First-principles data

* vacancy-compensated Be-doped Pca2₁ HfO2, Be on 3.12% of cation sites and vacancies on 1.56% of O sites, (001) film, biaxial strain ε = -2%, one Hf31BeO63 quasirandom cell, lowest-lying unconstrained +P to −P path found, 32 f.u.: r²SCAN (remark: not checked against measurements; the path passes a structure below both polar states) polarization switching barrier 40.6 meV per formula unit
* the second intermediate in the aqueous cleavage of the Si-N bond of Si(NH2)2-NH in the ring Si(NH2)2NH(SiH2NH) (a cluster model of silicon nitride) by water (helped by H3PO4), 3 further explicit waters, etchant at 1 mol/L, associative path; at this point: adduct: B3LYP-D4/C-PCM Si–N distance to the leaving group 1.856 angstrom
* baddeleyite-type hafnium dioxide, complex formed by an yttrium-on-hafnium substitution and an aluminum-on-hafnium substitution, charge -1, spin 1/2, about C1 symmetry, nucleus: Hf with 7 O at 2.03 to 2.28 Å, 3.71 Å from the atom with the most spin: r2SCAN on HSE06 geometries (remark: this charge is never the stable one) atomic spin population (Voronoi partitioning) -0.001 electrons
* reaction Mo(C6H6)2* → Mo(cyclo[CCHCHCHCHCH])(C6H6)* + H* on Mo(321) precovered with 1.2 C6H6 per nm², slab cell with a surface area of 1.67 nm²: harmonic transition-state theory on r2SCAN+rVV10//rev-vdW-DF2 (remark: the same calculation in rev-vdW-DF2 missed its lab check on clean surfaces' barriers; an adsorbate's ring lies on the surface, and has nearly left its metal; DFT didn't follow the whole path; may be too fast, as any rise to the separated fragments isn't counted) 200 °C forward rate constant, log10(k/s⁻¹) 10.8, 300 °C forward rate constant, log10(k/s⁻¹) 11.1, 400 °C forward rate constant, log10(k/s⁻¹) 11.4